With r²SCAN+rVV10, we obtain for the reaction SnCl4(g) → SnCl3* + Cl* (dissociative adsorption; the two halves go to the two atoms of one dimer) at whichever two nearby dimer atoms give the lowest path (bare Si and bare Si) on unpassivated, adsorbate-free Si(001) surface, 2×1 (2.36 nm² cell) a zero-point correction to the reaction energy (from the separated reactants to the product) of 0.04 eV.
Calculations on gaseous Si(SiH3)3 (name: tris(silyl)silicon) with CCSD(T)//ωB97X-D3(BJ) (remark: not checked against measurements) yield a vertical ionization energy of 7.82 eV, a vertical electron affinity of 1.75 eV, an adiabatic electron affinity of 2.46 eV and an anion vertical detachment energy of 3.34 eV.
With ωB97M-V/SMD//B3LYP-D4, we obtain for the aqueous cleavage of the Si-O bond of Si(C2H5)(OH)2-OSiH3 (a cluster model of a low-k film or a silane's monolayer) by H3PO4 (3 further explicit waters, etchant at 1 mol/L, associative path) (remark: this method missed its lab check; the change with temperature is unreliable) a Gibbs energy barrier at 80 °C (largest rise from the reactants or any minimum reached first) of 94.5 kJ/mol, a log10 of the Eyring rate per bond in s⁻¹ (80 °C, 1 mol/L of etchant) of -1.1, a Gibbs energy barrier at 160 °C (largest rise from the reactants or any minimum reached first) of 111.0 kJ/mol and a log10 of the Eyring rate per bond in s⁻¹ (160 °C, 1 mol/L of etchant) of -0.4.
With ωB97X-D3(BJ), we obtain for gaseous AlCl(OtBu) (name: (tert-butoxo)chloroaluminium) a Hirshfeld charge on the Al atom of 0.44 e, a Hirshfeld charge on the Cl atom of -0.23 e, a Hirshfeld charge on the tert-butoxo ligand of -0.22 e, a Hirshfeld spin population on the Al atom of 0.84, a Hirshfeld spin population on the Cl atom of 0.11 and a Hirshfeld spin population on the tert-butoxo ligand of 0.06.
With r2SCAN, we obtain for an O atom (bonded to 1 In, 1 Ga and 1 Zn; to 2 In, 1 Ga and 1 Zn without the defect; 2.91 Å from the defect) at an O vacancy holding two H (charge 0; as two H on metals; the missing O was bonded to 1 In, 1 Ga and 1 Zn; nearest metals Zn at 2.1 Å, In at 2.1 Å, Zn at 2.7 Å, Ga at 3.0 Å and Ga at 3.1 Å) in a-InGaZnO4 cooled at a rate of 3 × 10¹² K/s (remark: not checked against measurements; a learned potential made the glass; with the core hole its sign may differ) an initial-state O 1s binding-energy shift (relative to its element's mean in the defect-free film) of -0.22 eV and an initial-state O 1s binding-energy shift (relative to the same atom without the defect) of -0.61 eV.
With rev-vdW-DF2//r²SCAN+rVV10, we obtain for the reaction H(g) → H(surface) on H adsorbed on clean Ir(100), coverage 10.2 nm⁻² (1.18 nm² cell) (remark: r2SCAN+rVV10 missed its lab check) a mean reaction energy (from zero up to this coverage) of -3.09 eV.
With r²SCAN+rVV10 with PBEsol's Born charges and ε∞, we obtain for rutile TiO2 ((001) film strained 50% of the way to the lattice of MoO2, space group I-4, the ideal rutile cell's axes a ≤ b, single domain at 0 K and fixed strain) (remark: this method missed its lab check; undoped rutile TiO2 comes out much too soft) a permittivity between fields of ±1 MV/cm (normal to the film) of 222, a polarization induced by 1 MV/cm (normal to the film) of 19.54 μC/cm² and an energy density stored at 1 MV/cm (normal to the film) of 10.12 J/cm³.
With LAK on r²SCAN geometries, we obtain for an O atom (bonded to 3 In at 2.05 to 2.14 Å) in a-InGaZnO (In:Ga:Zn = 2:2:1) (defect-free, quenched sample 2) (remark: such values missed their lab check; a learned potential made the glass) a quadrupole coupling C_Q of ¹⁷O of 3.06 MHz.
With transition-state theory on optB88-vdW//r²SCAN+rVV10, we obtain for the reaction Ru(EtCp)2 → C14H17Ru* + H* (by C-H scission, on the surface's metal atoms; Ru(EtCp)2 = bis(ethylcyclopentadienyl)ruthenium) at a full inhibitor layer of dichlorodimethylsilane (bound by SiMe2Cl2 → SiC2H6Cl* + Cl*; 1.7 per nm²), less one molecule per cell, on bare TiN(100) (1.78 nm² cell, gas at 10 Pa) (remark: not checked against measurements; from a constrained structure, not a true saddle; its electronic state is in doubt; other bonds change too; with estimated vibrations) a Arrhenius activation energy of the reaction from the adsorbed state (250 °C) of 1.01 eV, a log10 of the rate constant of the reaction from the adsorbed state in s⁻¹ (250 °C) of 3.8 and a log10 of the reaction probability per collision (250 °C) of -1.2.
With a collision-limit estimate on ωB97M-V//PBE0-D3(BJ), we obtain for the gas-phase reaction Hf(NMe2)3(OPh) → Hf(NMe2)3 + OPh (remark: not checked against measurements) a log10 of an upper bound on the high-pressure rate constant in s⁻¹ (200 °C) of -30.8, a log10 of an upper bound on the high-pressure rate constant in s⁻¹ (300 °C) of -22.0 and a log10 of an upper bound on the high-pressure rate constant in s⁻¹ (400 °C) of -15.9.
With ωB97M-V//ωB97X-D3(BJ), we obtain for gaseous FeCl3 (name: iron trichloride) a Cl 3p share of the orbital emptied by vertical ionization of 100 % and a root-mean-square radius of the orbital emptied by vertical ionization of 2.4 Å.
Calculations on single Ru atom on free-standing ML h-BN with an N-rich 5-7 tilt grain boundary (N-N bonds, misorientation 21.8°) with RPBE on r²SCAN+rVV10 geometries (remark: the same calculation in r2SCAN+rVV10 missed its lab check; the highest hop lies on one face, not in the crossing) yield an energy relative to the free atom (at the transition state for passing through) of 0.56 eV and an energy relative to an adatom on the pristine sheet (at the transition state for passing through) of 0.91 eV.
With rev-vdW-DF2//r²SCAN+rVV10, we obtain for the reaction O-[C5H15N2Si]* + Hf(NMe2)4 → O-Hf(NMe2)3* + [C5H15N2Si]NMe2 (Hf(NMe2)4 = tetrakis(dimethylamido)hafnium) at a full inhibitor layer of tris(dimethylamino)(methyl)silane (bound by SiMe(NMe2)3 + H* → SiC5H15N2* + C2H7N; 1.4 per nm²) on a-SiO2 (4.1 OH/nm²) (1.45 nm² cell) (remark: not checked against measurements; one patch of a glass that a learned potential made; the separated products may be too high; the slab has a lower form) a reaction energy (from the separated reactants to the separated products) of -0.15 eV.
With ωB97M-V//ωB97X-D3(BJ), we obtain for the gas-phase dissociation HfCp(OMe)3⁻ → HfCp(OMe)2⁻ + OCH3 (remark: not checked against measurements; the ion is at best metastable) a dissociation energy at 0 K of 4.04 eV.
Calculations on the aqueous conversion of [Si(C6H4O2)2(OH)]⁻ (trigonal bipyramidal, singlet, ligand bound by 4 phenolic O) to [Si(C6H4O2)(C6H5O2)(OH)2]⁻ (trigonal bipyramidal, singlet, ligand bound by 3 phenolic O, protonated at phenolic O) (balanced by liquid water; ligand, in any protonation state: catecholate) with ωB97M-V/SMD//B3LYP-D4 with no outer waters (remark: not checked against measurements) yield a standard Gibbs energy change at 25 °C of 28.3 kJ/mol.
Calculations on aqueous [MoO2Cl2(H2O)2] (distorted octahedral, singlet) with B3LYP-D4/C-PCM with no outer waters yield a bond length from Mo to Cl of 2.365 Å, a bond length from Mo to oxo of 1.688 Å and a bond length from Mo to water of 2.357 Å.
Calculations on a surface Zn atom (bonded to 3 O, and to O of the adsorbate; 1.3 Å below the adsorbate-free surface's top heavy atom) beside reacted acetic acid (split into C2H3O2 (on Zn) and H (on O)) on hydroxylated wz-ZnO(0001) (5.6 μ-OH nm⁻²) (coverage 0.92 per nm²) with HSE06 ΔSCF on r²SCAN+rVV10 geometries (remark: the slab has an unscreened polarization field; the slab's own field lowers the top's lines by roughly 0.2 eV against the substrate's; its calibration, in a metal, may not carry over; other products may be lower) yield a core-level Zn 2p3/2 binding energy (from the vacuum level of the adsorbate-free surface, calibrated to one measured line) of 1024.23 eV.
With ωB97M-V//ωB97X-D3(BJ), we obtain for the product complex of the gas-phase reaction Hf(CH3)2Cp2 + Si(OH)(OSiH3)3 → Hf(CH3)Cp2(OH) + Si(CH3)(OSiH3)3 (singlet; second reactant: a molecular model of a lone silanol; surface modeled: silica) (remark: not checked against measurements) an enthalpy at 298 K relative to the separated reactants of -87.7 kJ/mol.
Calculations on the gas-phase reaction InH2(NEt2) → InH(NEt2) + H with ωB97M-V//PBE0-D3(BJ) (remark: not checked against measurements) yield a bond dissociation enthalpy at 298 K of 304.2 kJ/mol, a Gibbs energy of reaction at 298 K and 1 bar of 269 kJ/mol, a Gibbs energy of reaction at 500 K and 1 bar of 245 kJ/mol and a Gibbs energy of reaction at 700 K and 1 bar of 220 kJ/mol.
With HSE06, we obtain for interstitial Ta in gamma-InSe (R3m) (remark: a lower state may be missing; spin-orbit coupling matters here, and is left out; less sure for a partly filled d or f shell; this method missed its lab check) a transition level above valence band (+2/-1) of 1.00 eV and a transition level below conduction band (+2/-1) of 0.15 eV.
Calculations on a single Cu adatom on a pseudomorphic Ni monolayer on Cu(100) with transition-state theory on r²SCAN+rVV10 with PBEsol's prefactor (remark: not checked against measurements; the added element's arrangement is assumed; the prefactor is assumed, and may be tenfold off) yield a rate per path of exchange with a surface atom (25 °C) of 0.53 s⁻¹, a rate per path of exchange with a surface atom (100 °C) of 210 s⁻¹, a rate per path of exchange with a surface atom (250 °C) of 180000 s⁻¹ and a rate per path of exchange with a surface atom (400 °C) of 7.9e+06 s⁻¹.
With LAK on r²SCAN geometries, we obtain for an O atom (bonded to 2 In and 2 Ga at 1.89 to 2.51 Å) in non-crystalline In-Ga oxide of metal composition In:Ga = 1:1 (defect-free, quenched sample 2) (remark: such values missed their lab check; a learned potential made the glass) a quadrupole coupling C_Q of ¹⁷O of -2.99 MHz.
Calculations on the Br_Al defect 5.5 Å beneath the Al-terminated (110) surface of γ-TiAl (indices of the four-atom cell) with rev-vdW-DF2 yield a height of Br above the clean surface's top atoms of -5.45 Å, a displacement of Br from the lattice site of 0.27 Å, a distance from Br to the nearest Ti of 2.69 Å, a distance from Br to the nearest Al of 2.91 Å, a Bader charge of Br of -1.00 e and a largest displacement of a host atom of 0.20 Å.
Calculations on a free-standing (101) film of 3 cation layers cut from polar orthorhombic (Pca21) HfO2 (polar axis c, bare, faces named by its polarization as cut) with r²SCAN+rVV10 (remark: this method missed its lab check; the film left that phase as it relaxed, and what it became depends on the search) yield a change from the bulk in the spacing between cation layers 1 and 2 (counted from the polarization's positive face) of -9.0 % and a change from the bulk in the spacing between cation layers 2 and 3 (counted from the polarization's positive face) of -9.0 %.